Crystal; Symmetry; Case; Functional; Remark; Result
Ag2SeI4; I4/m, tetragonal; lattice fixed to that of Ag2TeI4; r²SCAN+D3(BJ)-ATM; -; calculated min. direct gap 1.612 eV
Cs2AgAuTiS4; C222, orthorhombic; -; MS-PBEl; -; atomic volume 29.0 Å^3/atom
MgYZn4; P6/mmm, hexagonal; -; optPBE-vdW; -; D(E) averaged from about 0.2 eV below to about 0.2 eV above EF 0.457 states/eV per atom
Zr3Mo; Immm; -; DFT-LDA; -; "D(E) averaged from about 0.2 eV below to about 0.2 eV above EF 1.089 states/eV per atom; average band velocity magnitude at EF 3.550 10⁵ m/s"
Y3Zn; P4/mmm, tetragonal; -; optB86b-vdW; -; calculated bandgap 0.00 eV
MgScHf; P3m1; -; DFT (PBEsol); -; "elastic stiffness coefficient c13 20.70 GPa; elastic stiffness coefficient c33 146.3 GPa; elastic stiffness coefficient c44 29.20 GPa; direction-averaged Drude plasma frequency 2.477 eV; ωp (basal plane) 2.683 eV; free-carrier plasma energy in the c direction 2.001 eV"
LaMo2C2; I4/mmm, tetragonal; -; r2SCAN meta-GGA; -; D(E) averaged from about 0.4 eV below to about 0.4 eV above EF 0.475 states/eV per atom
FrRuCl2F4; P-1, triclinic; -; DFT (PBEsol); not the ground state; bulk modulus B0 10 GPa